A (0001) slab of hexagonal thallium scandium selenide TlScSe<sub>2</sub> in No. 194 was studied in DFT-r2SCAN, where its VBM depth below vacuum equals 3.99 eV.
Within r2SCAN+U, a (100) slab of tetragonal iron(III) antimonate in No. 109 is found to have a VBM depth below vacuum of 7.47 eV.
Within DFT-r2SCAN, the (001) surface of SrCdSn2O6 in P-1 is found to have a VBM depth below vacuum of 4.80 eV.
Within r2SCAN+rVV10, a (11-1) slab of monoclinic zirconium oxide in No. 14 is found to have a VBM depth below vacuum of 6.86 eV.
A (110) slab of orthorhombic yttrium hafnium oxide Y<sub>2</sub>HfO<sub>5</sub> in No. 63 was studied in DFT-r2SCAN, where its VBM depth below vacuum equals 5.84 eV.
A (001) slab of orthorhombic nitrosyl tetrafluoroborate in No. 19 was studied in r2SCAN+D3, where its VBM depth below vacuum equals 9.59 eV.
The (011) surface of MgSiAs2 in C222 was studied in DFT-r2SCAN, where its VBM depth below vacuum equals 5.30 eV.
A (201) slab of orthorhombic AcSeS in No. 62 was studied in DFT-r2SCAN, where its VBM depth below vacuum equals 3.94 eV.
A (100) slab of monoclinic Sc<sub>2</sub>GeO<sub>5</sub> in No. 15 was studied in DFT-r2SCAN, where its VBM depth below vacuum equals 6.79 eV.
Within r2SCAN+rVV10, a (112) slab of tetragonal sodium lithium silver antimonide NaLi<sub>3</sub>Ag<sub>2</sub>Sb<sub>2</sub> in No. 115 is found to have a VBM depth below vacuum of 3.47 eV.
Within DFT-r2SCAN, a (010) slab of monoclinic aluminium arsenate in No. 13 is found to have a VBM depth below vacuum of 8.61 eV.
A (11-1) slab of monoclinic Al<sub>2</sub>Si<sub>2</sub>O<sub>7</sub> in No. 15 was studied in DFT-r2SCAN, where its VBM depth below vacuum equals 8.33 eV.
A (20-23) slab of NiAs-type magnesium polonide was studied in r2SCAN+rVV10, where its VBM depth below vacuum equals 4.78 eV.
A (011) slab of orthorhombic aluminum trichloride in No. 70 was studied in DFT-r2SCAN, where its VBM depth below vacuum equals 8.65 eV.
Within r2SCAN+rVV10, the (10-10) surface of BaHg2Te3 in P-62m is found to have a VBM depth below vacuum of 5.79 eV.
A (100) slab of monoclinic rubidium niobium oxide RbNb<sub>3</sub>O<sub>8</sub> in No. 11 was studied in DFT-r2SCAN, where its VBM depth below vacuum equals 6.97 eV.